First-principles data

Cu2ScInW4O16 (C2, no. 5); SCAN0 (remark: doubtful: it includes the strain energy of another functional's geometry); enthalpy of mixing ΔH_mix from the C2/c end members CuInW2O8 and CuScW2O8 0.206 meV/atom